compound & space group & theory & calculated band gap [eV] \\
\hline
cubic TlNaCs2F6 & Fm-3m, cubic & r²SCAN & 4.40 \\
Ca2Al2Se5 & P21 & HSE & 3.36 \\
Li2HfCl4F2 & I4/mmm & HSE & 4.30 \\
tetragonal MoTaBa2O6 & P4/mmm, tetragonal & HSE & 2.17 \\